clean Cu(111) surface after addition of 4.6 N/nm², recoil ejection of N from the surface, 0.66 nm² slab at 0 K, N launched at 5.551 eV along the outward normal from 0.03 Å below the top atom, 4 bonds to substrate Cu, single run / r2SCAN molecular dynamics / height of the N atom above its initial position at 6.31 fs 0.54 Å / height of the N atom above its initial position at 13.8 fs 1.06 Å / height of the N atom above its initial position at 24.16 fs 1.59 Å / height of the N atom above its initial position at 35.41 fs 2.02 Å / height of the N atom above its initial position at 51.41 fs 2.52 Å / height of the N atom above its initial position at 71.06 fs 3.06 Å